r2SCAN gives KTlS (P63/mmc) a volume per atom of 28.4 Å^3/atom.
r2SCAN predicts that TaCo₂Al₅ (I4/mmm) has a volume per atom of 13.5 Å^3/atom.
r2SCAN gives Rb2NaPdF6 (I4/mmm) a volume per atom of 15.6 Å^3/atom.
r2SCAN gives Ca₃AlN₃ (C2/m) a volume per atom of 14.4 Å^3/atom.